Computed values

crystal & symmetry & case & functional & remark & result \\
\hline
Co$_{2}$Pb$_{3}$ & P$\bar{4}$c2 & - & DFT-PBEsol & - & spin polarisation near the Fermi level -21.93 %; largest spin moment on one atom 0.814 μB \\
NaCl-type chromium monocarbide & - & -3% biaxial strain parallel to (001) & DFT-r2SCAN & doubtful & spin polarisation near the Fermi level 56.98 %; energy relative to the unstrained cell 23.79 meV/atom; mean in-plane stress, positive in tension -16.07 GPa \\